Within DFT (LDA), hexagonal YIr (P6_3/mmc) is found to have a density of states within about 0.2 eV of the Fermi level of 1.006 states/eV per atom and a mean Fermi velocity of 3.532 10⁵ m/s.
Within DFT-HSE06, orthorhombic ordered Ga0.125Al0.875N (Cmmm) ((001) plane strained biaxially by +2%, remaining dimensions unchanged) is found to have a calculated band gap of 4.4 eV.
rhombohedral Ni2PtAg3Bi6 (R-3) ((0001) plane strained biaxially by +1%) was studied in PBEsol+DMFT, where its calculated band gap equals 0.0 eV.
Within DFT (LDA), La2Fe2Al2C (C2/m) (+1.6% biaxial strain in the (001) plane) is found to have a calculated band gap of 0.0 eV.
Within DFT-PBEsol, rhombohedral V6Nb (R-3) is found to have a density of states within about 0.2 eV of the Fermi level of 1.573 states/eV per atom, a shear modulus (Hill average) of 40.29 GPa, a Young's modulus (Hill average) of 112.9 GPa, an elastic constant C11 of 242.3 GPa, an elastic constant C12 of 163.5 GPa and an elastic constant C13 of 165.8 GPa.
Within PET-OMat-S+D3(BJ) (machine-learned potential), trigonal CdPbSeTe (P3m1) (external pressure of 1.5 GPa) is found to have a lowest optical phonon at the zone centre (negative if imaginary) of 17.50 cm⁻¹.
Be2Zn3Se4Te (R3m) was studied in DFT-r2SCAN, where its volume equals 22 Å³/atom.
Within DFT-r2SCAN, β-silver aluminate ((001) plane strained biaxially by -1.2%) is found to have a longest distance from O to its first shell of neighbours of 1.758 Å and a strain normal to the (001) plane of 1.195 %.
Within DFT-PBEsol, LaInO3 (P63/mmc) (+2.4% biaxial strain in the (0001) plane) (remark: without LO-TO splitting) is found to have a highest zone-center phonon frequency of 630 cm-1.
Within SG4, SrMgRh2N2 (P4/mmm) is found to have a formation energy of -0.2 eV/atom.
trigonal Zr2SSeTe2 (P3m1) (-0.5% uniaxial strain parallel to [11-20]) was studied in rev-vdW-DF2, where its density of states within about 0.2 eV of the Fermi level equals 0.253 states/eV per atom, its energy relative to the unstrained cell equals 0.220 meV/atom and its uniaxial stress, positive in tension equals -0.407 GPa.
Within DFT-r2SCAN, HfTaF6 (Fm-3m) (on the lattice of HfVF6) (remark: doubtful: a missing or small moment may come from starting with too little spin, or none) is found to have a density of states within about 0.2 eV of the Fermi level of 0.984 states/eV per atom.